r2SCAN shifted to the HSE06 gap run on MgGeB2O6 [C2/c] finished: refractive index at 589 nm in a direction 31° from the a axis = 1.71, n_b(589 nm) = 1.74, refractive index at 54° from [001] at a wavelength of 589 nm = 1.77
r2SCAN run on triclinic IrNa₄O₅ [P1̄] finished: valence-band separation E_v1 − E_v2 within the VBM spin channel = 0.00 eV
r2SCAN run on tetragonal Pd₁₄CrGe [P4/mmm] finished: resistivity × MFP, worst axis = 11.1 ×10⁻¹⁶ Ω m², charge-current spin polarization P_j = -1 %
r2SCAN+U run on rhombohedral Co₅CuO₈ [R3̄m] finished: hole eff. mass (ab plane) = 3.5 m_0, m_h* (∥ c) = 1.6 m_0